Calculated properties

When W4Fe (space group I4/m) is calculated with r²SCAN, the crystal density is 17.26 g/cm3, the mean nearest-neighbour (NN) spacing is 2.688 Å, the unit-cell edge length a is 6.952 Å, the lattice constant c is 3.151 Å and the mean bond length between the W site and its 14 nearest neighbours is 2.886 Å.
When Ca1 O1 Ru2 S5 (space group Cm) ([100] axis strained uniaxially by -2%) is calculated with PBEsol+DMFT, the maximum long-time d-shell magnetic moment in the paramagnetic phase is 0.200 μB, the largest equal-time local magnetic moment of any d shell is 1.443 μB and the m*/m_band is 1.235.
When Ba3 Ge4 Ni2 O14 (space group C2) is calculated with r²SCAN, the largest atomic spin magnetic moment is 1.800 μB.
We ran HSE on Au4 W1 (space group I4/m) and found that its calculated band-gap energy is 0.00 eV.
We ran GGA-PBEsol on Gd1 Sb1 Zr1 (space group I4/mmm) and found that its magnetic moment is 2.50 μ_B/atom.
When ordered K0.5Rb2.5CuBr2 (space group C2/m) is calculated with DFT-LDA, the effective mass of electrons is 0.63 m_0.
We ran r²SCAN on N2 O1 Ta1 Y1 (space group Ima2) (remark: without LO-TO splitting) and found that its top zone-centre optical mode is 929 cm⁻¹.
We ran DD-r²SCANH on Cl6 Ga1 Sb1 (space group C2) and found that its calculated band-gap energy is 4.86 eV.
We ran GGA-PBEsol on cubic perovskite cesium zinc trifluoride and found that its effective mass of electrons is 0.39 m_0.
We ran GGA-PBEsol on Fe1 Hf1 Li1 O6 Ti1 (space group R3) and found that its calculated band-gap energy is 0.85 eV.
We ran HSE06@PBE on Hf1 Se10 Sn4 (space group P-3m1) ((0001) plane strained biaxially by +0.75%) and found that its calculated minimum vertical band gap is 1.612 eV.
We ran HSE on AlN (space group F-43m) and found that its unit-cell edge length a is 4.364 Å, its crystal density is 3.275 g/cm3, its mean nearest-neighbour (NN) spacing is 1.890 Å, its smallest first-neighbour distance of aluminum is 1.890 Å and its largest Al–ligand distance in the first coordination shell is 1.890 Å. As measured, it has a = 4.37 Å (zincblende). As measured, AlN (hexagonal, P63mc) has a density of 3.25 g/cm³ (293 K).
We ran PET-OMat-S (machine-learned potential) on Ge7 Mn1 Se1 Te7 (space group Cm) and found that its mean atomic volume is 27.2 Å^3/atom.
When S5 Sn1 Te1 W2 (space group Cm) is calculated with HSE06+D3, the unit-cell edge length a is 17.57 Å, the b-axis lattice constant is 3.313 Å, the lattice constant c is 7.179 Å, the crystal density is 6.564 g/cm3, the mean nearest-neighbour (NN) spacing is 2.454 Å and the β (conventional cell) is 110.4 deg.
We ran GGA-PBEsol on Fe6 Mn1 (space group C2/m) (+3% strain along [010], no Poisson relaxation) (remark: not the ground state; doubtful) and found that its density of states within about 0.2 eV of the Fermi energy is 1.507 states/eV per atom, its spin polarization ratio near the Fermi energy is -2.14 %, its largest atomic spin magnetic moment is 1.322 μB, its strain-induced change in total energy is 12.37 meV atom⁻¹ and its applied uniaxial stress (σ > 0 for tension) is 10.63 GPa.
When Ag1 Hf1 S4 Sc1 (space group Imma) ([010] axis strained uniaxially by -3%) is calculated with HSE, the calculated band-gap energy is 1.69 eV.
We ran vdW-DF2 on Co1 Fe2 Ni1 (space group I4/mmm) and found that its magnetic moment is 1.81 μ_B/atom.
We ran SCAN on ordered W0.5Mo0.5PSb (space group Cm) (ε_biax = +2.4% in the (001) plane, all other strains zero) and found that its density of states within about 0.2 eV of the Fermi energy is 0.210 states/eV per atom.
We ran LDA+SOC on Co1 Pt4 (space group I4/mmm) (opposite spins on successive (001) layers) and found that its density of states within about 0.4 eV of the Fermi energy is 1.295 states/eV per atom, its largest atomic spin magnetic moment is 1.786 μB and its maximum absolute local orbital moment is 0.065 μB.
We ran PET-OMat-S (machine-learned potential) on Ge2 H6 K1 Tl1 (space group Pm) and found that its mean atomic volume is 18.2 Å^3/atom.
When D022 niobium trialuminide is calculated with revTPSS, the calculated band-gap energy is 0.00 eV. Experimentally, NbAl3 (phase not stated) has a band gap of 0 eV (metallic, no gap).
When Ag1 Ca2 Ga4 Pd3 (space group P-4m2) ((001) plane strained biaxially by +0.5%) is calculated with GGA-PBEsol (remark: doubtful), the strain-induced change in total energy is 0.109 meV atom⁻¹.
When Ag2 Ge1 S3 (space group Cmc21) ((100) plane strained biaxially by +0.8%) is calculated with r²SCAN, the effective mass of electrons is 0.17 m_0.
We ran GGA-PBEsol on Ag2 Ba2 Ga1 Pb1 Zn4 (space group C2) ([010] axis strained uniaxially by -1.6%) and found that its density of states within about 0.2 eV of the Fermi energy is 0.459 states/eV per atom, its strain-induced change in total energy is 0.773 meV atom⁻¹ and its applied uniaxial stress (σ > 0 for tension) is -0.735 GPa.